Formula & Space group & System & Functional & Remark & Result & measured \\
\hline
La2Y2PtCu3 & Pmm2 & Pmm2 order with 25% unlike pairs & HSE06 & - & calculated band gap E$_{g}$ 0.00 eV & - \\
Y$_{2}$ZnIn & P4/mmm & - & PET-MAD-S 1.6 (machine-learned potential) & - & formation energy from the elements -0.53 eV per atom & - \\
Rh3Co4Ru & Cm & - & HSE06 & doubtful: it includes the strain energy of another functional's geometry & formation energy from the elements -0.07 eV per atom & - \\
Ti$_{10}$PdPt & C2/m & - & r²SCAN & - & formation energy from the elements -0.28 eV per atom & - \\
MgPb$_{4}$SSe$_{4}$ & I4/m & (001) in-plane biaxial strain of +0.5% & PBEsol & - & V/N 26.6 Å3/atom & - \\
KCoF$_{3}$ & P4/mmm & - & optB86b-vdW & - & calculated band gap E$_{g}$ 0.00 eV & - \\
D019 MoCo3 & P63/mmc & - & HSE06 & doubtful: a reported test of magnetic order or of stability may not show what is said of it & maximum spin magnetic moment on a single atom 1.101 μ_B & - \\
Y6PdIn2 & P-62m & - & PET-OMat-S (machine-learned potential) & - & V/N 28.2 Å3/atom & - \\
ordered Nb$_{3}$In$_{0.25}$Al$_{0.75}$ & Pmmm & +1.5% [010] uniaxial strain, lateral dimensions fixed & r²SCAN & - & E$_{strained}$ − E$_{unstrained}$ 2.447 meV atom⁻¹; uniaxial stress (tension positive) 3.615 GPa & - \\
IrNi$_{7}$ & Fm-3m & - & LDA & - & magnetic moment 0.48 μB per atom & - \\
PbGeO4 & Cmmm & - & r²SCAN & - & formation energy from the elements -1.31 eV per atom & - \\
ordered GaP$_{0.2}$As$_{0.4}$Sb$_{0.4}$ & I-4m2 & - & r²SCAN & - & V/N 24.6 Å3/atom & - \\
AuHf3N & Pm-3m & (110) plane strained biaxially by +1% & HSE06 & - & calculated band gap E$_{g}$ 0.00 eV & - \\
AgCu$_{3}$ & C2/m & (001) in-plane biaxial strain of -1.2% & PBEsol & - & DOS near E$_{F}$ (about ±0.2 eV) 0.279 states/eV per atom; average band velocity magnitude at E$_{F}$ 10.48 10⁵ m/s; E$_{strained}$ − E$_{unstrained}$ 1.774 meV atom⁻¹; mean in-plane stress σ$_{∥}$ (positive = tensile) -1.896 GPa & - \\
rock-salt YN & - & (110) in-plane biaxial strain of -1.6% & HSE06 & - & lowest q = 0 optical phonon frequency ν$_{opt}$ (minus sign if imaginary) 208.4 cm⁻¹ & - \\
USSe & Pnma & - & HSE06 & - & V/N 22.1 Å3/atom & - \\
BaTaP$_{2}$ & R-3m & - & HSE06 & - & DOS near E$_{F}$ (about ±0.2 eV) 0.469 states/eV per atom; average band velocity magnitude at E$_{F}$ 5.146 10⁵ m/s; isotropic shear modulus μ (Hill approximation) 54.86 GPa; E$_{Hill}$ 137.4 GPa; elastic tensor component C$_{11}$ 150.1 GPa; elastic tensor component C$_{12}$ 47.52 GPa & - \\
LaCrN$_{2}$ & P3$_{1}$21 & - & MACE-MPA-0 (machine-learned potential) & - & isotropic shear modulus μ (Hill approximation) 52.79 GPa; E$_{Hill}$ 140.8 GPa; elastic tensor component C$_{11}$ 195.2 GPa; elastic tensor component C$_{12}$ 114.5 GPa; elastic tensor component C$_{13}$ 103.8 GPa; elastic tensor component C$_{33}$ 235.6 GPa & - \\
Ru2Al3 & I4/mmm & +0.75% uniaxial strain along [100] & r²SCAN & - & E$_{strained}$ − E$_{unstrained}$ 0.666 meV atom⁻¹; uniaxial stress (tension positive) 2.172 GPa & - \\
CsNa$_{2}$TaSe$_{3}$O & Cm & at a pressure of 3 GPa & LDA & doubtful & electron effective mass 1.54 m_e & - \\
ordered Mg$_{0.25}$Cd$_{0.75}$Te & Pm-3m & - & HSE06 & - & calculated band gap E$_{g}$ 0.00 eV & - \\
Ba$_{2}$BiBr & R-3m & - & r²SCAN & - & formation energy from the elements -1.76 eV per atom & - \\
WP2 & C2/m & +2.25% shear strain between [010] and [100] & PBEsol & - & DOS near E$_{F}$ (about ±0.2 eV) 0.274 states/eV per atom; E$_{strained}$ − E$_{unstrained}$ 2.733 meV atom⁻¹; shear stress 2.696 GPa & - \\
β-quartz SiO$_{2}$ & - & - & optB88-vdW & - & calculated band gap E$_{g}$ 6.30 eV & SiO2 (amorphous, fused silica): band gap = 9.0 eV (298 K) \\